La2AuZn (Fm-3m) / r2SCAN / g(EF) 0.71 per eV per atom
AlCu₂Y (P6₃/mmc) / r2SCAN / g(EF) 0.56 per eV per atom
Ta4Mo (I4/m) / r2SCAN / g(EF) 1.02 per eV per atom
Cu₂Pd₃Sr (P6/mmm) / r2SCAN / g(EF) 0.36 per eV per atom
FeB-type CuLa / r2SCAN / g(EF) 0.60 per eV per atom
Ce₃LiK₄Se₈ (R3̄m) / r²SCAN+rVV10 / g(EF) 0.92 per eV per atom
AuAgLa (Immm) / r2SCAN / g(EF) 0.74 per eV per atom
BiSnIn₂ (P4/mmm) / r²SCAN+rVV10 / g(EF) 0.47 per eV per atom
BaPt2InSn (P21/m) / r2SCAN / g(EF) 0.57 per eV per atom
IrZrBiO₆ (P3̄1c) / r2SCAN / g(EF) 0.27 per eV per atom
TaZr₃Mg₂N₆ (C2/m) / r2SCAN / g(EF) 0.28 per eV per atom
Ru₁₀MnNb₅B₄ (P4/m) / r2SCAN / g(EF) 0.36 per eV per atom
MgHf2Ga9 (P4/mmm) / r2SCAN / g(EF) 0.39 per eV per atom
Ga₃CrTi₄ (I4/mmm) / r2SCAN / g(EF) 0.62 per eV per atom
Zn₂AuMg₈ (Immm) / r2SCAN / g(EF) 0.27 per eV per atom
Pt₃Ru₂ (R3̄m) / r2SCAN / g(EF) 1.01 per eV per atom